{"formula": "tetragonal Rb2MgGeTe4", "sg": "I-42m", "case": "+0.8% (100) biaxial strain", "xc": "GLLB-SC", "calculated energy band gap [eV]": 1.78}
{"formula": "trigonal Li2Nb2Se3S", "sg": "P3m1", "xc": "HSE06", "V/N [Å³/atom]": 17.3}